Calculated properties

[HISS] VCu₅ (Cmmm) (remark: not the ground state; doubtful: the cell isn't fully relaxed): density of states N(E) averaged over approximately EF ± 0.2 eV = 0.235 states/eV per atom, spin polarization near the Fermi level = -27.33 %, largest on-site spin moment = 2.497 μ_B
[r²SCAN+SOC] ordered Hf₀.₅Zr₁.₅Pd (P4mm): density of states N(E) averaged over approximately EF ± 0.2 eV = 0.644 states/eV per atom